Crystal  Symmetry  Theory  Result
Ba1 Cs1 F4 Li1  Cmcm, orthorhombic  DFT-r2SCAN  magnitude of CQ(Li) 0.075 MHz; highest ν_NQR(Li) 0.040 MHz; barium electric field gradient (Vzz) -9.92 ×10²¹ V/m²; quadrupole asymmetry parameter for barium 0.63; magnitude of CQ(Ba) 56.6 MHz; highest ν_NQR(Ba) 30.1 MHz
Ba4 O1 P3 Rb1  I4/mcm, tetragonal  r2SCAN+rVV10  magnitude of CQ(Ba) 38.9 MHz; highest ν_NQR(Ba) 22.3 MHz; oxygen electric field gradient (Vzz) -0.49 ×10²¹ V/m²; quadrupole asymmetry parameter for oxygen 0.00; magnitude of CQ(O) 0.301 MHz; highest ν_NQR(O) 0.090 MHz
AcH(CN2)  Cmcm, orthorhombic  DFT-r2SCAN  magnitude of CQ(N) 0.604 MHz; highest ν_NQR(N) 0.548 MHz; hydrogen electric field gradient (Vzz) -0.177 ×10²¹ V/m²; quadrupole asymmetry parameter for hydrogen 0.84; magnitude of CQ(H) 0.012 MHz; highest ν_NQR(H) 0.012 MHz
Ga2 Mn1 Zr8  Immm, orthorhombic  DFT-r2SCAN  magnitude of CQ(Ga) 9.88 MHz; highest ν_NQR(Ga) 5.35 MHz
In1 Mg2 N4 Nb1  Pmn21, orthorhombic  DFT-r2SCAN  magnitude of CQ(In) 74.8 MHz; highest ν_NQR(In) 12.4 MHz; niobium electric field gradient (Vzz) 3.71 ×10²¹ V/m²; quadrupole asymmetry parameter for niobium 0.54; magnitude of CQ(Nb) 28.7 MHz; highest ν_NQR(Nb) 4.67 MHz
Cu1 Pd1 Zn1  P21/m, monoclinic  DFT-r2SCAN  magnitude of CQ(Cu) 5.82 MHz; highest ν_NQR(Cu) 3.00 MHz; zinc electric field gradient (Vzz) -0.67 ×10²¹ V/m²; quadrupole asymmetry parameter for zinc 1; magnitude of CQ(Zn) 1.98 MHz; highest ν_NQR(Zn) 0.525 MHz
PuZrAs2  R-3m  DFT-r2SCAN  magnitude of CQ(As) 4.18 MHz; highest ν_NQR(As) 2.09 MHz
ordered Zr0.5Ti0.5O2  I41md, tetragonal  DFT-r2SCAN  magnitude of CQ(Ti) 23.4 MHz; highest ν_NQR(Ti) 4.82 MHz
B1 K1 O8 P2 Zn1  C2/c, monoclinic  DFT-r2SCAN  magnitude of CQ(B) 0.130 MHz; highest ν_NQR(B) 0.066 MHz
Mg3 Pd1 Zn1  C2/m, monoclinic  DFT-r2SCAN  magnitude of CQ(Zn) 3.69 MHz; highest ν_NQR(Zn) 1.01 MHz
AcCdSbO  P4/nmm  DFT-r2SCAN  magnitude of CQ(Sb) 103 MHz; highest ν_NQR(Sb) 31.0 MHz; oxygen electric field gradient (Vzz) -0.21 ×10²¹ V/m²; quadrupole asymmetry parameter for oxygen 0.00; magnitude of CQ(O) 0.129 MHz; highest ν_NQR(O) 0.039 MHz
BaSrMgAs2  Cmc21  r2SCAN+rVV10  magnitude of CQ(Sr) 31.9 MHz; highest ν_NQR(Sr) 5.32 MHz; magnesium electric field gradient (Vzz) -0.83 ×10²¹ V/m²; quadrupole asymmetry parameter for magnesium 0.73; magnitude of CQ(Mg) 3.99 MHz; highest ν_NQR(Mg) 1.10 MHz
F5 K1 Na1 Nb1 O1  P4/nmm, tetragonal  DFT-r2SCAN  magnitude of CQ(Na) 1.68 MHz; highest ν_NQR(Na) 0.839 MHz; niobium electric field gradient (Vzz) -11.4 ×10²¹ V/m²; quadrupole asymmetry parameter for niobium 0.00; magnitude of CQ(Nb) 88.0 MHz; highest ν_NQR(Nb) 14.7 MHz
Ca1 F1 S2 Sc1  P4/nmm, tetragonal  DFT-r2SCAN  magnitude of CQ(Sc) 29.3 MHz; highest ν_NQR(Sc) 6.27 MHz; fluorine electric field gradient (Vzz) 1.71 ×10²¹ V/m²; quadrupole asymmetry parameter for fluorine 0.00
Cu4 La2 Si3 Zn1  P-4m2, tetragonal  DFT-r2SCAN  magnitude of CQ(Zn) 5.07 MHz; highest ν_NQR(Zn) 1.52 MHz
I8 K1 Pa1 Rb2  P-1, triclinic  r2SCAN+rVV10  magnitude of CQ(K) 4.89 MHz; highest ν_NQR(K) 2.48 MHz; protactinium electric field gradient (Vzz) 8.67 ×10²¹ V/m²; quadrupole asymmetry parameter for protactinium 0.52